Calculated properties

formula & case & functional & remark & O 1s BE shift (initial state only) vs. mean O BE of the defect-free film [eV] & initial-state O 1s core-level binding energy shift relative to the same atom in the defect-free structure [eV] \\
\hline
amorphous InGaZnO$_{4}$ quenched at 270 K/ps & O atom (of a hydroxyl; neighbours Ga at 2.01 Å (which has 4 O), Zn at 2.09 Å (5 O), In at 2.23 Å (5 O); H at 0.975 Å; 0.98 Å from the defect) at an O vacancy holding two H (charge +2; as one H on metal and a hydroxyl; the missing O was bonded to 2 In, 1 Ga and 1 Zn; nearest metals Ga at 1.7 Å, Zn at 2.2 Å, In at 2.3 Å, In at 2.3 Å and In at 3.7 Å) & r²SCAN & not checked against measurements; a learned potential made the glass; without the cell's charged background, about 0.2 eV higher per unit of positive charge; with the core hole its sign may differ & 1.06 & 1.34 \\